Calculated properties

1. W2Mo3S5Se5 [Cm], neutral Se vacancy (site 5 of 5), 30-atom cell: HSE06+D3(BJ) calculated widest gap near the Fermi level 0.995 eV, calculated gap between filled and empty levels 0.995 eV